Simulation summary

According to r2SCAN meta-GGA, PbTi2SnO6 (Amm2) (-1.5% uniaxial strain along [100], other dimensions held) has an energy relative to the unstrained structure of 2.318 meV/atom and an applied uniaxial stress (σ > 0 for tension) of -3.245 GPa. At the r2SCAN meta-GGA level, monoclinic SnGe4Se5 (C2/m, #12) (uniaxial strain ε = -1% along [100]) shows a lattice parameter a of 13.26 Å, a cell parameter along the b axis of 4.041 Å, a c-axis length of 9.896 Å, a ρ of 5.776 g/cc, an average distance from each atom to its closest neighbor of 2.764 Å and a shortest Se–neighbor distance in the first coordination shell of 2.718 Å. At the BLYP level, orthorhombic MgZn3STe3 (Amm2, #38) shows a computed band gap of 0.57 eV. According to r2SCAN meta-GGA, 21H-SiC (P3m1, #156) (ε_biax = -3% in the (0001) plane) has a lattice parameter a of 2.986 Å, a c-axis length of 53.17 Å, a ρ of 3.405 g/cc, an average distance from each atom to its closest neighbor of 1.843 Å, a shortest C–neighbor distance in the first coordination shell of 1.842 Å and a distance from carbon to the furthest atom in its first coordination sphere of 1.884 Å. Measurements on unstrained SiC (19H, P3m1) find a = 3.08, c = 47.85 Å. Measurements on unstrained SiC (phase not stated) find a density of 3.2 g/cm³ (filament). At the r2SCAN meta-GGA level, stannite-type Cu2CdGeTe4 (ε_biax = +1.2% in the (001) plane) shows a strain component in the direction normal to (001) of -1.451 %. At the HISS level, AlAsSSe3 (P1) shows a V/N of 26.9 Å³ per atom. According to HSE06 hybrid DFT, triclinic Ru2P2SeS (P-1, #2) (P-1 configuration, 57% heteroatomic pairs) has a computed band gap of 1.09 eV. According to GFN1-xTB (tight binding), monoclinic Sn3GeSi8 (Cm, #8) (uniaxial strain ε = -2.25% along [001]) has a V/N of 25.9 Å³ per atom. At the PET-OMAD-S (machine-learned potential) level, AgInBi (R3m) shows a minimum optical phonon frequency ω_min at the Γ point (imaginary modes negative) of 32.63 1/cm. According to r2SCAN meta-GGA, rhombohedral TlIn4I5 (R-3m, #166) has a stiffness matrix element C33 of 18.76 GPa, a stiffness matrix element C44 of 12.19 GPa, a ν_H of 0.330, a polycrystalline longitudinal sound velocity of 2.162 km/s, an isotropic aggregate V_S of 1.088 km/s and a θ_D from the mean sound velocity of 103.9 K. According to DFT (PBEsol), hexagonal PtNi5 (P-62m, #189) has a net spin moment of 0.59 μB/atom. According to DFT-LDA, CrB-type YGe has a V/N of 21.4 Å³ per atom.